Simulation summary

According to CCSD(T)//ωB97X-D3(BJ), the gas-phase dissociative electron attachment e⁻ + IrCl(CO)3 → IrCl(CO)2⁻ + CO (remark: not checked against measurements) has a thermochemical threshold energy at 0 K of -0.67 eV. At the r2SCAN-D4//ωB97X-D3(BJ) level, the production of OH⁻ plus TiF(OH) by dissociative attachment of a free electron to vapor-phase TiF(OH)2 (remark: not checked against measurements) shows a thermochemical threshold energy at 0 K of 3.54 eV. According to B2GP-PLYP-D3(BJ)//ωB97X-D3(BJ), the gas-phase dissociative ionization e⁻ + ZrCp(OH) → ZrCp⁺ + OH + 2 e⁻ (remark: not checked against measurements) has a thermochemical threshold energy at 0 K of 11.15 eV. At the PBE0-D3(BJ)//ωB97X-D3(BJ) level, the electron-attachment-induced cleavage of vapor-phase ReO3H into neutral ReO3 and the atomic hydrogen anion (remark: not checked against measurements) shows a thermochemical threshold energy at 0 K of 2.80 eV. At the PBE0-D3(BJ)//ωB97X-D3(BJ) level, dissociative electron ionisation of isolated Hf(GeH3)Cl3 (products: HfCl3, GeH3⁺, 2 e⁻) (remark: not checked against measurements) shows a thermochemical threshold energy at 0 K of 10.63 eV. At the ωB97M-V//ωB97X-D3(BJ) level, the gas-phase ion-pair formation e⁻ + SiH(OMe)2 → SiH(OMe)⁻ + OCH3⁺ (rearranged) + e⁻ (remark: not checked against measurements) shows a thermochemical threshold energy at 0 K of 10.04 eV. At the CCSD(T)//ωB97X-D3(BJ) level, the gas-phase dissociative ionization e⁻ + HfEtCl2 → HfCl2⁺ + C2H5 + 2 e⁻ (remark: not checked against measurements) shows a thermochemical threshold energy at 0 K of 10.44 eV. According to CCSD(T)//ωB97X-D3(BJ), the SOCl2 + O⁺ + 2e⁻ channel in the electron ionization of gas-phase SO2Cl2 (remark: not checked against measurements) has a thermochemical threshold energy at 0 K of 17.49 eV. At the ωB97M-V//ωB97X-D3(BJ) level, the electron-attachment-induced cleavage of vapor-phase AlCl2(SH) into neutral AlCl(SH) and the atomic chlorine anion (remark: not checked against measurements) shows a thermochemical threshold energy at 0 K of 1.45 eV. According to ωB97M-V//ωB97X-D3(BJ), the gas-phase dissociative electron attachment e⁻ + WF5(OEt) → WF5⁻ + OEt (remark: not checked against measurements; a structure keeps a stray imaginary mode) has a thermochemical threshold energy at 0 K of 1.38 eV. At the ωB97M-V//ωB97X-D3(BJ) level, the gas-phase electron-impact dissociative ionization e + Si(SiCl3)Cl → SiCl⁺ + SiCl3 + 2e (remark: not checked against measurements) shows a thermochemical threshold energy at 0 K of 9.73 eV. At the CCSD(T)//ωB97X-D3(BJ) level, the gas-phase ion-pair formation e⁻ + GeFCl → GeCl⁺ + F⁻ + e⁻ (remark: not checked against measurements) shows a thermochemical threshold energy at 0 K of 9.48 eV. According to PBE0-D3(BJ)//ωB97X-D3(BJ), the gas-phase dissociative ionization e⁻ + Ta(SiCl3)Cl4 → TaCl4⁺ + SiCl3 + 2 e⁻ (remark: not checked against measurements) has a thermochemical threshold energy at 0 K of 9.07 eV. At the ωB97M-V//ωB97X-D3(BJ) level, electron-induced dipolar dissociation (DD) of an isolated Ga(OSiH3) molecule into Ga⁺ and [SiH3O]⁻ (remark: not checked against measurements) shows a thermochemical threshold energy at 0 K of 7.73 eV. According to PBE0-D3(BJ)//ωB97X-D3(BJ), the gas-phase dissociative ionization e⁻ + Ni(CO)2(NMe3) → Ni(CO)(NMe3)⁺ + CO + 2 e⁻ (remark: not checked against measurements; the double hybrid and the other functionals disagree) has a thermochemical threshold energy at 0 K of 7.34 eV. At the PBE0-D3(BJ)//ωB97X-D3(BJ) level, Br⁻ formation from gaseous TiCl2Br2 by electron-induced ion-pair dissociation, leaving TiCl2Br⁺ (remark: not checked against measurements) shows a thermochemical threshold energy at 0 K of 8.76 eV.